Calculated properties

1. TiTe3 [P21/m]: rev-vdW-DF2 density 6.64 g/cm³, energy above competing phases 26 meV/atom, states at Fermi level 0.39 per eV per atom
2. La5Te5S2 [#12]: r²SCAN+rVV10 bulk modulus 55 GPa